Ni_Fe in full-Heusler FeCo2Ge (12.5% Ni substitution) was studied in PBEsol+DMFT, where its largest lasting magnetic moment of any d shell in the paramagnetic regime equals 2.588 μB and its max. d-shell μ_inst equals 2.776 μB.
hexagonal Pt2B [P63/mmc, No. 194] was studied in vdW-DF2, where its DOS near EF (about ±0.4 eV) equals 0.537 states/eV per atom.
Within r2SCAN+SOC, the (110) facet of tetragonal LaYGa2 [P4/mmm, No. 123] (film thickness 5.1 Å) (remark: doubtful: it includes the strain energy of another functional's geometry) is found to have a surface energy γ of 0.99 J/m2.
Within PET-OMAD-S+D3(BJ) (machine-learned potential), neutral Li_i in trigonal Hf3TiSSe7 [P3m1, No. 156] (relative to the pure elements, supercell of 36 atoms) is found to have a formation energy E_f of -1.86 eV.
stannite copper cadmium tin selenide was studied in HSE06 hybrid DFT, where its calculated occupied-unoccupied gap equals 0.609 eV.
The (100) facet of tetragonal CaMg2Cu4 [I4/mmm, No. 139] (film thickness 9.9 Å) was studied in SG4 (remark: doubtful: it includes the strain energy of another functional's geometry), where its surface energy γ equals 1.31 J/m2.
The (100) facet of tetragonal AuAg2SiSe4 [I-42m, No. 121] (film thickness 8.7 Å) was studied in r2SCAN meta-GGA, where its surface energy γ equals 0.27 J/m2.
A neutral Hg vacancy (next to 1 Se and 3 Te) in Hg2Zn5Se2Te5 [P1] (28-atom cell) was studied in r2SCAN meta-GGA, where its average outward breathing displacement of the defect's nearest neighbours equals -0.309 Å and its maximum host-atom displacement equals 0.420 Å.
Within DFT (PBEsol), a (110)-oriented film of Ti2FeIn (roughly 8 angstroms thick, using the ordered phase's crystallographic axes) is found to have a work function φ of 4.45 eV.
Within rVV10, In_Hf in trigonal HfSn3S7Te [P3m1, No. 156] (substituted fraction x = 1/4) is found to have a DOS near EF (about ±0.4 eV) of 0.275 states/eV per atom.
Neutral V_Ti in orthorhombic PbTi2O5 [Pmmn, No. 59] (relative to the pure elements, supercell of 32 atoms) was studied in r2SCAN meta-GGA, where its formation energy E_f equals 13.18 eV.
Within PBEsol+DMFT, BaLaFeBiO6 [Cm] is found to have a largest lasting magnetic moment of any d shell in the paramagnetic regime of 4.383 μB and a max. d-shell μ_inst of 4.459 μB.